crystal, symmetry, theory, result
Y3Pt2CuIn3, P-62m, r²SCAN, permittivity at 633 nm (ε1) -1.2; permittivity at 633 nm (ε2) 19
Mg6IrPd5, Cmmm, r²SCAN, states at the Fermi level per eV per atom of its element (Ir 5d) 0.25; states at the Fermi level per eV per atom of its element (Pd 4d) 0.17
YMnF5, C2/c, HSE06, calculated least direct gap 5.57 eV
Li2TlAg3Br6, C2/m, r2SCAN + SOC, valence spin splitting 0.00 meV; valence spin splitting coefficient α 0.00 eV Å; conduction spin splitting 0.00 meV; conduction spin splitting coefficient α 0.00 eV Å
Pt2Bi3Te, P21, r2SCAN+rVV10, "electrons per atom (filled shells, Te 5s) 1.9; band centre from the Fermi level (filled shells, Te 5s) -12.15 eV; electrons per atom (filled shells, Te 5p) 4.1; band centre from the Fermi level (filled shells, Te 5p) -4.05 eV"
ordered Sr0.5Ca0.5Al2, F-43m, r²SCAN, plasma frequency 5.63 eV; rms Fermi velocity 7.96 ×10⁵ m/s; resistivity times mean free path 12.7 ×10⁻¹⁶ Ω m²
Tl8USe6, R-3, r2SCAN+rVV10, magnetic moment 0.00 μB/atom
LaCo5Zn7, Imm2, r²SCAN, nearest neighbours (Co–Co) 2.43 Å; nearest neighbours (Co–Zn) 2.50 Å; nearest neighbours (Zn–Zn) 2.60 Å; nearest neighbours (La–Zn) 2.98 Å
Ca3Mg2, Fdd2, r²SCAN, mean Bader charge (Ca) 1.02 e; mean Bader charge (Mg) -1.53 e
AgAu14Ga, Amm2, r²SCAN, mean Bader charge (Ag) 0.24 e; mean Bader charge (Au) -0.06 e; mean Bader charge (Ga) 0.66 e
Y3Au2Si4, C2/m, r²SCAN, elastic constant (C44) 67.6 GPa; elastic constant (C55) 67.4 GPa; elastic constant (C66) 63.7 GPa; elastic constant (C15) -23.3 GPa; elastic constant (C25) -19.8 GPa; elastic constant (C35) -27.6 GPa
LaRhIn, C2/m, r²SCAN, formation energy -0.84 eV/atom
Cu2ZnSiSe3S, Cm, r²SCAN, hole mass (at 8° from a) 0.57 m_e; hole mass (at 8° from the normal to the ab plane) 0.82 m_e; hole mass (along b) 1.1 m_e
Sr2ZnSbAs, P21/m, r2SCAN+rVV10 shifted to the HSE06 gap, refractive index at 589 nm (at 4° from c) 3.47; refractive index at 589 nm (nearly perpendicular to the bc plane) 4.25; refractive index at 589 nm (along b) 4.39
SmCoSi3, I4mm, r²SCAN, elastic constant (C11) 225 GPa; elastic constant (C12) 72.5 GPa; elastic constant (C13) 80.1 GPa; elastic constant (C33) 251 GPa; elastic constant (C44) 80.6 GPa; elastic constant (C66) 74.0 GPa
Mg2GaAl3, R-3m, r²SCAN, absorption of a small sphere in water (400 to 700 nm) 5.1 μm²/μm³; absorption of a small sphere in water (700 to 1350 nm) 1.6 μm²/μm³
Sc4OsHg3, P4/mmm, r²SCAN, mean Bader charge (Sc) 1.55 e; mean Bader charge (Os) -1.97 e; mean Bader charge (Hg) -1.41 e
DyPd2Ge, Pnma, r²SCAN, interband ε2 (0.5 eV) 45; interband ε2 (0.75 eV) 36; interband ε2 (1 eV) 28; interband ε2 (1.25 eV) 27; interband ε2 (1.5 eV) 26; interband ε2 (2 eV) 23
Hf2Ni2Ag, P4/mbm, r²SCAN, field gradient Vzz (Hf) -13.0 ×10²¹ V/m²; field gradient's asymmetry (Hf) 0.95; quadrupole coupling size (Hf) 1056 MHz; highest NQR line (Hf) 204 MHz; field gradient Vzz (Ni) 5.88 ×10²¹ V/m²; field gradient's asymmetry (Ni) 0.21
Fe2GaO4, C2/c, r2SCAN+U, electron mass (along b) 6.8 m_e; electron mass (normal to the ab plane) 7.7 m_e
La3ScAg4, P4/mmm, r²SCAN, log moment slope with log volume -4.92; hydrostatic bulk modulus 58.6 GPa
Sc2InTe4, Cmcm, r2SCAN+rVV10, states at the Fermi level 0.18 per eV per atom
Ti4Nb2Mo, P-1, r²SCAN, quadrupole coupling size (Mo) 3.32 MHz; highest NQR line (Mo) 0.906 MHz
EuZn2Sn2, P21/m, r²SCAN, log moment slope with log volume 0.00; hydrostatic bulk modulus 55.7 GPa
YFeNiGe2, I-4m2, r²SCAN, magnetic moment 0.00 μB/atom
ordered MgIn0.2Ga0.8, P4/mmm, r²SCAN, interband ε2 (3 eV) 15; interband ε2 (5 eV) 1.5
Cs3Rb2PuF9, P-3m1, r2SCAN shifted to the HSE06 gap, refractive index at 589 nm (across c) 1.43; refractive index at 589 nm (along c) 1.45
ZrCoZnAl, F-43m, r²SCAN, mean Bader charge (Zr) 1.33 e; mean Bader charge (Co) -1.43 e; mean Bader charge (Zn) -0.85 e; mean Bader charge (Al) 0.96 e
Sr3Ag4Zn4, Immm, r²SCAN, absorption of a small sphere in water (400 to 700 nm) 27 μm²/μm³; absorption of a small sphere in water (700 to 1350 nm) 4.1 μm²/μm³
BaRh4O8, R-3m, r²SCAN, states at the Fermi level per eV per atom of its element (Ba 5d) 0.022; states at the Fermi level per eV per atom of its element (Rh 4d) 0.64; states at the Fermi level per eV per atom of its element (O 2p) 0.20
Ca6As2PBr3, C2/m, r2SCAN+rVV10, field gradient Vzz (As) 3.80 ×10²¹ V/m²; field gradient's asymmetry (As) 0.00; quadrupole coupling size (As) 28.6 MHz; highest NQR line (As) 14.3 MHz; field gradient Vzz (P) 1.60 ×10²¹ V/m²; field gradient's asymmetry (P) 0.00
C12H16Cl2CuN4O8, P-1, r2SCAN+rVV10, mean Bader charge (N) -1.23 e; mean Bader charge (H) 0.18 e; mean Bader charge (Cu) 1.11 e; mean Bader charge (C) 0.22 e; mean Bader charge (O) -1.06 e; mean Bader charge (Cl) 3.32 e